## hexagonal lanthanum(III) oxide, Ti-for-La substitution (Ti_La), charge -1
r2SCAN meta-GGA results
remark: such values missed their lab check; the ground state's spin is unsure
mean initial-state O 1s binding energy shift of 2 atoms at 1.9 Å from the defect centre, relative to the pristine crystal: 0.14 eV
initial-state O 1s ΔBE referenced to the defect-free host (1 atom, distance to defect center 2.0 Å, algebraic minimum over 2 nonequivalent sites at that distance): 0.03 eV
initial-state O 1s core-level shift (CLS, binding-energy scale) from pristine bulk for one atom in the shell 2.0 Å from the defect center, higher in value of the shell's 2 site classes: 0.35 eV
initial-state ΔBE(O 1s) vs. defect-free crystal (single atom at r = 3.3 Å from defect center): -0.49 eV
mean initial-state O 1s binding energy shift of 2 atoms at 3.7 Å from the defect centre, relative to the pristine crystal: -0.38 eV
initial-state ΔBE(O 1s) vs. defect-free crystal (single atom at r = 3.8 Å from defect center): -0.06 eV

## alpha-aluminium oxide, Hf–C defect pair (Hf_Al–C_O), charge -1
r2SCAN meta-GGA results
remark: such values missed their lab check
initial-state ΔBE(O 1s) vs. defect-free crystal (single atom at r = 2.2 Å from defect center): -0.73 eV
initial-state chemical shift of the oxygen 1s binding energy, referenced to the perfect host, for the atom with the 3rd highest value among 3 distinct kinds located 2.3 Å from the centre of the defect: -0.73 eV
initial-state O 1s core-level shift (ΔBE) from pristine bulk for one atom in the shell 2.3 Å from the defect center, ranked 2nd of the shell's 3 site classes by decreasing value: -0.50 eV
O 1s binding energy shift from the defect-free crystal in the initial-state approximation, for one atom 2.3 Å from the defect centre (highest value of 3 site types at this distance): -0.31 eV
initial-state ΔBE(O 1s) vs. defect-free crystal (single atom at r = 2.8 Å from defect center): -0.55 eV
initial-state O 1s ΔBE referenced to the defect-free host (1 atom, distance to defect center 3.1 Å, algebraic minimum over 2 nonequivalent sites at that distance): -0.66 eV

## rutile germanium oxide, Hg-for-Ge substitution (Hg_Ge), charge -2
r2SCAN meta-GGA results
remark: such values missed their lab check
mean initial-state O 1s binding energy shift of 2 atoms at 2.1 Å from the defect centre, relative to the pristine crystal: -1.37 eV
mean initial-state O 1s binding energy shift of 4 atoms at 2.2 Å from the defect centre, relative to the pristine crystal: -1.81 eV
mean initial-state Ge 2p binding energy shift of 2 atoms at 2.9 Å from the defect centre, relative to the pristine crystal: -0.98 eV
mean initial-state O 1s binding energy shift of 4 atoms at 3.3 Å from the defect centre, relative to the pristine crystal: -0.47 eV
mean initial-state Ge 2p binding energy shift of 2 atoms at 3.4 Å from the defect centre, relative to the pristine crystal: -0.67 eV
initial-state ΔBE(Ge 2p) vs. defect-free crystal (single atom at r = 3.5 Å from defect center): -0.67 eV

## m-hafnium dioxide, Ti–C defect pair (Ti_Hf–C_O), charge -2, on the O site with 4 Hf at 2.14 to 2.25 Å
r2SCAN meta-GGA results
remark: such values missed their lab check
initial-state O 1s ΔBE referenced to the defect-free host (1 atom, distance to defect center 2.3 Å, algebraic minimum over 2 nonequivalent sites at that distance): -0.51 eV
initial-state O 1s core-level shift (CLS, binding-energy scale) from pristine bulk for one atom in the shell 2.3 Å from the defect center, higher in value of the shell's 2 site classes: -0.41 eV
initial-state ΔBE(O 1s) vs. defect-free crystal (single atom at r = 2.4 Å from defect center): -0.79 eV
initial-state ΔBE(O 1s) vs. defect-free crystal (single atom at r = 2.6 Å from defect center): -0.46 eV
initial-state ΔBE(O 1s) vs. defect-free crystal (single atom at r = 2.8 Å from defect center): -0.58 eV
initial-state O 1s ΔBE referenced to the defect-free host (1 atom, distance to defect center 3.2 Å, algebraic minimum over 2 nonequivalent sites at that distance): -0.65 eV